First-principles data

## boron-doped TiO2 anatase (2 B in place of titanium and 1 vacant oxygen site in 16 formula units), minimum-energy configuration among those examined, no residual stress, sp. gr. P-1, anatase parent-cell axes (a ≤ b)
DFT (PBEsol) results
remark: not checked against measurements
unit-cell dimension a: 3.759 angstrom
unit cell parameter b: 3.796 angstrom
c-axis length: 9.659 angstrom
cell volume per formula unit: 34.45 Å3
largest departure of a unit-cell angle from 90°: 1.0 °

## Ru in P63/mmc, under a constant hydrostatic tension of 2 GPa, in tension along [2-1-10], other stresses relaxed, stress and strain counted from the hydrostatic state
DFT (PBEsol) results
true tensile stress at 1% strain: 4.93 GPa
true tensile stress at 2.5% strain: 11.5 GPa
true tensile stress at 5% strain: 20.6 GPa
true tensile stress at 7.5% strain: 26.8 GPa
true tensile stress at 10% strain: 30.5 GPa
true tensile stress at 12.5% strain: 31.4 GPa

## amorphous In-Ga oxide (In:Ga = 1:1), O atom (of a hydroxyl; neighbours Ga at 1.95 Å (which has 5 O), In at 2.37 Å (4 O), In at 2.39 Å (6 O); H at 0.983 Å; 0.98 Å from the defect) at interstitial H (charge -1; as a hydroxyl; nearest metals Ga at 2.5 Å, In at 2.7 Å, Ga at 2.8 Å, In at 3.1 Å and Ga at 3.3 Å)
r²SCAN ΔSCF results
remark: a learned potential made the glass; it may ionize in a larger cell; metals trap two of the electrons, and in HSE06 such forms are almost never as stable as charge +1; includes a lasting rearrangement of the glass; without the cell's charged background, about 0.2 eV higher per unit of positive charge
XPS chemical shift ΔEb of the O 1s level relative to its mean in the defect-free film: 0.52 eV

## diamond cubic Si in Fd-3m, C on Si's site next to N on Si's site, charge 0, spin 1/2, about C3v symmetry, nucleus: Si with 4 Si at 2.35 to 2.36 Å, 5.54 Å from the atom with the most spin, mean of 3 alike
r²SCAN on HSE06 geometries results
remark: sensitive to the k-mesh; rough, as it's sensitive to the k-mesh; the isotropic part lacks core polarization
isotropic part of the ²⁹Si hyperfine tensor: -6.31 MHz
axial spin-dipolar term b of the ²⁹Si A-tensor (A∥ = a_iso + 2b): -1.75 MHz